{"formula": "Ba2GaBiAs", "sg": "P21/m", "xc": "r2SCAN+rVV10", "electrons per atom (filled shells, Ba 5p)": 6.0, "band centre from the Fermi level (filled shells, Ba 5p) [eV]": -13.96, "electrons per atom (filled shells, Ga 4s)": 1.3, "band centre from the Fermi level (filled shells, Ga 4s) [eV]": -6.66, "electrons per atom (filled shells, Ga 4p)": 2.3, "electrons per atom (filled shells, Bi 6s)": 1.7}